Simulation summary

At the PBEsol ΔSCF on r2SCAN+rVV10 geometries level, a Sn atom (in C6H20HfN3O3Sn; bonded to 3 O and N, and to 2 O of the surface) of the adsorbed product of the step Sn-O-H* + Hf(NMe2)4 → Sn-O-Hf(NMe2)3* + HNMe2 (earlier: SnCl4 binds at O-H and loses Cl as HCl, then H2O replaces the grafted group's Cl with OH, releasing HCl (three times)) on (101) face of alpha-cristobalite SiO2 carrying 4.9 hydroxyls per square nanometre as single silanols (surface concentration Γ = 0.61 nm⁻²) (remark: not checked against measurements; the product may have lower forms; less sure, as electrons probably drifted into a level that the hole pulls down) shows a ΔBE(Sn 3d5/2) vs. gas-phase SnCl4 (reference Sn bonded to 4 Cl) of -2.15 eV. According to HSE06 ΔSCF on r2SCAN+rVV10 geometries, a Sn atom (in C6H18N3Sn; bonded to 3 N, and to Si of the surface) of reacted Sn(NMe2)4 (split into C6H18N3Sn (on Si) and C2H6N (on Si)) on H-terminated Si(100)-(2×1) (one H per dimer atom) (surface concentration Γ = 0.85 nm⁻²) (remark: not checked against measurements; other products may be lower) has a core-level Sn 3d5/2 binding-energy shift (relative to Sn bonded to 4 N in gaseous Sn(NMe2)4) of -1.14 eV. According to HSE06 ΔSCF on r2SCAN+rVV10 geometries, a Sn atom (in C6H18N3Sn; bonded to 3 N, and to 3 O of the surface) of the adsorbed product of the step O-H* + Sn(NMe2)4 → O-Sn(NMe2)3* + HNMe2 on hydroxylated monoclinic HfO2(001), with 7.6 bridging OH per nm² (coverage 0.95 per nm²) (remark: not checked against measurements; the product may have lower forms) has a core-level Sn 3d5/2 binding-energy shift (relative to Sn bonded to 4 N in gaseous Sn(NMe2)4) of -0.37 eV. According to r2SCAN ΔSCF on r2SCAN+rVV10 geometries, a Sn atom (in C4H12N2Sn; bonded to 2 N, and to 4 Mo of the surface) of reacted Sn(NMe2)4 (split into C4H12N2Sn (on Mo) and 2 × C2H6N (on Mo)) on bare Mo(110) surface (surface concentration Γ = 0.89 nm⁻²) (remark: not checked against measurements; other products may be lower) has a core-level Sn 3d5/2 binding-energy shift (relative to Sn bonded to 4 N in gaseous Sn(NMe2)4, after adding the adsorbate-free surface's work function) of -1.69 eV, an initial-state part of the Sn 3d5/2 shift (relative to Sn bonded to 4 N in gaseous Sn(NMe2)4, after adding the adsorbate-free surface's work function) of 1.05 eV and a final-state (screening) part of the Sn 3d5/2 shift (relative to Sn bonded to 4 N in gaseous Sn(NMe2)4, after adding the adsorbate-free surface's work function) of -2.74 eV. According to PBEsol ΔSCF on r2SCAN+rVV10 geometries, a surface Sn atom (bonded to 5 O, and to Cl of the adsorbate; 1.5 Å below the adsorbate-free surface's top heavy atom; one of 2 alike) beside the adsorbed product of the step HfCl4 → HfCl3* + Cl* on clean (110) face of SnO2 in the rutile structure (surface concentration Γ = 0.78 nm⁻²) (remark: its lab check passed, but had no case like this; the product may have lower forms) has a Sn 3d5/2 relative binding energy (substrate line set to zero) of 0.48 eV.